Computed values

At the MS-B86bl level, Al6Ga3ZrHf2 in Fmmm ((001) plane strained biaxially by +1.6%) shows a volume per atom of 17.8 Å³/atom.
At the r2SCAN meta-GGA level, Ni4N in Pm-3m (-2.4% biaxial strain in the (001) plane) shows a volume per atom of 9.8 Å³/atom.
At the HSE03 level, Au2VNb in P4/mmm shows a volume per atom of 16.3 Å³/atom.
At the PET-OMat-S+D3(BJ) (machine-learned potential) level, Al2SrS2Se2 in Cccm shows a volume per atom of 24.6 Å³/atom.